PBEsol run on monoclinic GaAlO3 [C2/m, #12], biaxially strained by -1% in the (001) plane finished: cell length a = 11.99 angstrom, lattice parameter b = 2.970 angstrom, c = 5.752 angstrom, mass per unit volume = 4.826 g/cc, mean distance to the closest neighbouring atom = 1.805 angstrom, minimum first-shell distance around Al = 1.763 angstrom
LDA run on TaNbO5 [Pm, #6], ε_[001] = -2%, uniaxial finished: cell length a = 3.807 angstrom, c = 6.577 angstrom, mass per unit volume = 6.337 g/cc, maximum first-shell O–neighbour separation r_max = 2.206 angstrom, mean transverse strain ε_trans = 0.859 %
LDA run on Tm4CdHgS8 [F-43m] finished: cell length a = 10.94 angstrom, mass per unit volume = 6.323 g/cc, mean distance to the closest neighbouring atom = 2.551 angstrom
LDA run on ordered AlTe0.25Se0.5S0.25, 2D slab finished: cell length a = 3.743 angstrom, lattice parameter b = 6.444 angstrom, mean distance to the closest neighbouring atom = 2.413 angstrom, distance between the outermost atomic planes = 5.135 angstrom, minimum first-shell distance around Te = 2.613 angstrom, maximum first-shell Te–neighbour separation r_max = 2.636 angstrom
PBE run on ScCuMn2S4 [P4/mmm, #123] finished: cell length a = 4.386 angstrom, c = 6.708 angstrom, mass per unit volume = 4.461 g/cc, mean distance to the closest neighbouring atom = 2.347 angstrom, minimum first-shell distance around Sc = 2.761 angstrom, maximum first-shell Sc–neighbour separation r_max = 2.761 angstrom
PBE+D3(BJ) run on W4Se7Te [P3m1], -2.4% biaxial strain in the (0001) plane finished: cell length a = 3.226 angstrom, c = 26.07 angstrom, mass per unit volume = 10.00 g/cc, mean distance to the closest neighbouring atom = 2.538 angstrom, minimum first-shell distance around Se = 2.517 angstrom, maximum first-shell Se–neighbour separation r_max = 2.525 angstrom
PBE run on Tm2Co3PtSi4 [P-4m2, #115] finished: cell length a = 3.896 angstrom, c = 9.862 angstrom
LDA run on AuCu2 [P-3m1, #164] finished: cell length a = 2.720 angstrom, c = 6.203 angstrom, mass per unit volume = 13.54 g/cc, mean distance to the closest neighbouring atom = 2.519 angstrom, minimum first-shell distance around Cu = 2.439 angstrom, maximum first-shell Cu–neighbour separation r_max = 2.720 angstrom
PBEsol run on SrCaPI [Pmm2], at 4.5 GPa finished: cell length a = 4.381 angstrom, lattice parameter b = 4.412 angstrom, c = 7.367 angstrom, mass per unit volume = 3.331 g/cc, mean distance to the closest neighbouring atom = 2.735 angstrom, minimum first-shell distance around I = 3.037 angstrom
LDA run on PdNiSi [P-62m, #189] finished: cell length a = 6.031 angstrom, c = 3.425 angstrom, mass per unit volume = 8.920 g/cc, mean distance to the closest neighbouring atom = 2.332 angstrom
PBEsol run on Ba2CuO2Cl [R-3m, #166], biaxially strained by +1% in the (0001) plane finished: cell length a = 4.275 angstrom, c = 27.84 angstrom, mass per unit volume = 4.588 g/cc, mean distance to the closest neighbouring atom = 2.296 angstrom, minimum first-shell distance around Cl = 3.292 angstrom, maximum first-shell Cl–neighbour separation r_max = 3.292 angstrom; vs experiment: unstrained Ba2CuO2Cl (R-3m): a = 4.264, c = 28.57 Å (X-ray diffraction)
PBEsol run on ordered Sn0.25Ge0.75Te [R3m, #160] finished: cell length a = 8.479 angstrom, c = 10.71 angstrom, mass per unit volume = 6.329 g/cc, mean distance to the closest neighbouring atom = 2.868 angstrom
r2SCAN run on TaVO5 [P21/m, #11], biaxially strained by +3% in the (010) plane finished: cell length a = 4.034 angstrom, lattice parameter b = 3.642 angstrom, c = 12.77 angstrom, mass per unit volume = 5.520 g/cc, mean distance to the closest neighbouring atom = 1.785 angstrom, minimum first-shell distance around Ta = 1.825 angstrom
PBE run on ordered Ta0.5Nb0.5N [P-6m2, #187], biaxially strained by -1% in the (0001) plane finished: cell length a = 2.943 angstrom, c = 5.621 angstrom, mass per unit volume = 11.89 g/cc, mean distance to the closest neighbouring atom = 2.205 angstrom, minimum first-shell distance around Ta = 2.204 angstrom, maximum first-shell Ta–neighbour separation r_max = 2.204 angstrom
PBEsol run on RuWCN [P-6m2], at 9 GPa finished: cell length a = 2.848 angstrom, c = 11.13 angstrom, mass per unit volume = 13.21 g/cc, mean distance to the closest neighbouring atom = 2.127 angstrom, minimum first-shell distance around W = 2.106 angstrom, maximum first-shell W–neighbour separation r_max = 2.163 angstrom
PBEsol run on Cs3MoF6 [Fm-3m], at 15 GPa finished: cell length a = 8.882 angstrom, mass per unit volume = 5.770 g/cc, mean distance to the closest neighbouring atom = 2.256 angstrom, mean first-shell distance ⟨R⟩ for the Cs site = 3.014 angstrom